Calculated properties

Compound, Symmetry, System, Functional, Remark, Result
breakdown of Mo(C6H6)2* into Mo(C6H6)* and C6H6* on an Mo(110) surface carrying a preadsorbed H layer of 11.4 atoms per nm², -, periodic surface cell of 1.75 square nanometres, rev-vdW-DF2, this method missed its lab check on clean surfaces' barriers; DFT didn't follow the whole path, "ETS − EIS, with the adsorbed reactant as initial state 1.13 eV"
fluorinated monoclinic HfO2(-111) surface (18.3 F/nm²), -, "surface Hf atom (bonded to 3 O and 4 F, and to Cl of the adsorbate; 1.8 Å below the adsorbate-free surface's top heavy atom) beside intact adsorbed HfCl4, adsorbed at a surface density of 0.76 × 10¹⁴ per cm²", PBEsol ΔSCF on r2SCAN+rVV10 geometries, "its lab check passed, but had no case like this; the surface is metastable, as it has a lower form; partly dissociated, with a bond stretched by over 18%; its calibration, in a metal, may not carry over; a bond of the surface opens; less sure, as electrons probably drifted into a level that the hole pulls down; less sure for a transition metal in a compound", "Hf 4f7/2 core ionization energy (relative to the vacuum level of the surface with no adsorbate, calibrated using one experimental peak) 24.20 eV"
amorphous InGaZnO4 of low density (5.24 g/cm³), -, "O atom (bonded to 3 Ga; 3.20 Å from the defect) at an O vacancy (charge +2; the missing O was bonded to 1 In, 1 Ga and 1 Zn; nearest metals In at 2.6 Å, Zn at 2.9 Å and Zn at 3.4 Å)", r2SCAN, such values missed their lab check; a learned potential made the glass; includes a lasting rearrangement of the glass, ¹⁷O quadrupolar coupling constant C_Q 4.14 MHz; electric-field-gradient (EFG) asymmetry η 0.59
single Mo adatom at a triangular-microfacet step edge (B step) on the (111) face of Al, -, -, RPBE, "the same calculation in r2SCAN+rVV10 missed its lab check on metal adatoms; the adatom is metastable, as it's lower once it enters or rearranges the surface; functionals disagree on its spin", E_ads(step foot) relative to the gas-phase atom (negative = exothermic) -4.037 eV
the reaction CH3OH* → CH3* + OH* on Ir(111) precovered with 1.9 (EtCp) per nm², -, 1.61 nm² cell, rev-vdW-DF2, this method missed its lab check on clean surfaces' barriers; it binds differently on the clean surface; the clean surface's cell may differ in width, "change in transition-state energy from the clean surface, with both energies relative to the gas -0.11 eV"
Sc substituting for Al at the coincidence interface of Al3Sc(111) with Ti-terminated TiN(111), -, "one antisite atom per 0.87 nm², matched at 1:4 surface cells, rotated by 0°, TiN strained by -3.4% and -3.4%", PBEsol, "the same calculation in r2SCAN missed its lab check; an idealized interface, with no sites tried inside the TiN; the conductor would break within itself first", Rice–Wang ΔW per antisite atom segregated to the Al3Sc fracture surface (negative if embrittling) -0.41 eV
diamond cubic Si, Fd-3m, "Pd on Si's site, charge -1, spin 1/2, about C1 symmetry, nucleus: Si with 4 Si at 2.35 to 2.36 Å, 6.0 Å from the atom with the most spin", HSE06, not the lowest state that a search found; the ground state is unsure; the isotropic part lacks core polarization, Si-29 contact hyperfine constant -29.7 MHz; ²⁹Si dipolar hyperfine coupling T (A∥ = a_iso + 2T) -3.94 MHz
h-BN, P63/mmc, "vacancy of N next to interstitial H, at the measured lattice, charge -1, spin 1/2, about Cs symmetry, nucleus: B with 3 N at 1.44 to 1.47 Å, 2.67 Å from the atom with the most spin, mean of 2 alike", HSE06, in a test radical the isotropic part was over 25% off the all-electron value, smallest-magnitude principal value of the ¹¹B hyperfine tensor 0.28 MHz; principal ¹¹B hyperfine coupling constant with the second-largest absolute value 1.52 MHz; ¹¹B principal hyperfine component Azz (largest in magnitude) 3.43 MHz; core-polarization correction to the ¹¹B Fermi-contact hyperfine coupling -1.60 MHz